Q: What does optPBE-vdW give for Cu8In3Sn (space group R3m)?
A: The enthalpy of formation is 0.0 eV per atom.

Task: estimate the r2SCAN result for Ag3NbSeTe3 (space group Ima2).
Answer: enthalpy of formation -0.4 eV per atom